First-principles data

compound; space group; case; functional; volume [Å³/atom]
Ta3NbO10; Pm; +1.2% biaxial strain in the (001) plane; DFT (LDA); 17
La₂FeZrS₆; Fm3̄m; -; DFT-PBEsol; 20